First-principles data

ordered Ge2.5Si4.5C [Pm], neutral Si vacancy (site 8 of 9), 32 atoms per supercell; GFN1-xTB (tight binding); computed energy separation between the highest filled and lowest empty states: 0.000 eV
stannite-type Cu2ZnGeTe4, Ir replacing Cu, 1 of 8 replaced; HSE06 hybrid DFT; computed energy separation between the highest filled and lowest empty states: 0.000 eV
pyrite-type PbO2 [Pa-3], Zn substituting for Pb, 25% Zn; GGA-PBEsol; computed energy separation between the highest filled and lowest empty states: 0.000 eV
In2Ga3As3Sb2 [I-4m2]; WC; computed energy separation between the highest filled and lowest empty states: 0.000 eV
ordered MoSe1.5Te0.5 [P-6m2], Cl replacing Te, 1 of 6 replaced; DD-r2SCANH; computed energy separation between the highest filled and lowest empty states: 0.000 eV; largest atomic spin magnetic moment: 0.179 Bohr magnetons
Sn3Ge3Si8 [R3m], As replacing Ge (site 3 of 3), 1 of 9 replaced; GAM; computed energy separation between the highest filled and lowest empty states: 0.000 eV
NpSeO5, isolated sheet; HSE06 hybrid DFT; computed energy separation between the highest filled and lowest empty states: 3.433 eV; largest atomic spin magnetic moment: 0.789 Bohr magnetons
α-As2Te3, Sc replacing Te (site 1 of 3), 1 of 18 replaced; r2SCAN+rVV10; computed energy separation between the highest filled and lowest empty states: 0.000 eV
CaCuW2O8 [P-1], neutral H interstitial, 36-atom cell; HSEsol; computed energy separation between the highest filled and lowest empty states: 0.448 eV; cell spin magnetic moment: 2 Bohr magnetons; largest atomic spin magnetic moment: 0.743 Bohr magnetons
hafnon (HfSiO4), Cd replacing Hf, 1 of 6 replaced; r2SCAN0; computed energy separation between the highest filled and lowest empty states: 0.706 eV
In3GaAs2Sb2 [C2], Pb replacing In (site 2 of 2), 1 of 12 replaced; r2SCAN meta-GGA; computed energy separation between the highest filled and lowest empty states: 0.000 eV
alpha-Si3N4 [P31c], Re replacing Si (site 1 of 2), 1 of 12 replaced; r2SCAN meta-GGA; computed energy separation between the highest filled and lowest empty states: 0.674 eV
ε-InSe, Ta replacing Se (site 2 of 2), 1 of 16 replaced; r2SCAN meta-GGA (remark: doubtful: the moment doesn't fit the electron count, so bands are partly filled on this k-mesh); computed energy separation between the highest filled and lowest empty states: 0.000 eV
GdVO4 [I41/amd], P substituting for O, 1 in 24; B3LYP; computed energy separation between the highest filled and lowest empty states: 1.808 eV; cell spin magnetic moment: 43 Bohr magnetons; largest atomic spin magnetic moment: 6.946 Bohr magnetons
GeSi11 [P31m], neutral Si vacancy (site 1 of 5), 36-atom cell; GGA-PBEsol; computed energy separation between the highest filled and lowest empty states: 0.000 eV
Ga5AlN5As [P3m1], neutral As vacancy, 48 atoms per supercell; GGA-PBEsol; computed energy separation between the highest filled and lowest empty states: 0.000 eV
vysotskite (PdS), Cl replacing S, 1 of 16 replaced; SCAN+rVV10; computed energy separation between the highest filled and lowest empty states: 0.000 eV
Sr2GeO4 [P2_1/c], In replacing Ge, 1 of 4 replaced; r2SCAN meta-GGA; computed energy separation between the highest filled and lowest empty states: 1.119 eV
Ga7P3As3Sb [Cm], neutral Ga vacancy (site 6 of 7), 42 atoms per supercell; HSE06 hybrid DFT; computed energy separation between the highest filled and lowest empty states: 0.000 eV
Rb2NaAs [P6_3/mmc], Ge replacing As, 1 of 8 replaced; r2SCAN+D3(BJ); computed energy separation between the highest filled and lowest empty states: 0.113 eV
Mg4Si4SeO11 [P1], middle pair; LAK; computed energy separation between the highest filled and lowest empty states: 3.435 eV
K2CrOF5 [C2/c], neutral O vacancy, 36 atoms per supercell; HSE06 hybrid DFT; computed energy separation between the highest filled and lowest empty states: 2.391 eV; cell spin magnetic moment: 6 Bohr magnetons; largest atomic spin magnetic moment: 2.492 Bohr magnetons
MgGeP2 [I-42d], Nb replacing Ge, 1 of 8 replaced; DSH; computed energy separation between the highest filled and lowest empty states: 1.282 eV; cell spin magnetic moment: 1 Bohr magnetons; largest atomic spin magnetic moment: 0.705 Bohr magnetons
Pb5SnS3Se3 [Pm], neutral Sn-on-Se antisite (site 3 of 3), 24-atom cell; GGA-PBEsol; computed energy separation between the highest filled and lowest empty states: 0.000 eV
WSSe [Pmma], neutral W vacancy (next to 4 S and 2 Se), 24-atom cell; rev-vdW-DF2; computed energy separation between the highest filled and lowest empty states: 0.000 eV
Cs2SrMgBi2 [P-4m2], neutral Sr vacancy, 24-atom cell; HSE06 hybrid DFT; computed energy separation between the highest filled and lowest empty states: 0.000 eV; cell spin magnetic moment: 2 Bohr magnetons; largest atomic spin magnetic moment: 0.265 Bohr magnetons
Ba2LaNbO6 [C2/m], Ag replacing Nb, 1 of 4 replaced; revPBE0; computed energy separation between the highest filled and lowest empty states: 2.676 eV
stannite-type Cu2HgSnSe4, Zr replacing Cu, 1 of 8 replaced; r2SCAN meta-GGA; computed energy separation between the highest filled and lowest empty states: 0.000 eV
In2GaSb3 [P2_1], neutral Sb-on-Ga antisite defect, 24 atoms per supercell; r2SCAN meta-GGA; computed energy separation between the highest filled and lowest empty states: 0.000 eV
BaSr2O [Fd-3m]; GGA-PBEsol; computed energy separation between the highest filled and lowest empty states: 0.000 eV
ordered Sn0.3Ge0.4Si0.3 [Imm2], Ga replacing Sn (site 2 of 3), 1 of 9 replaced; DFT-LDA; computed energy separation between the highest filled and lowest empty states: 0.000 eV
Cd6Zn2S2AsSe5 [Pm], small pair separation; GGA-PBEsol; computed energy separation between the highest filled and lowest empty states: 0.000 eV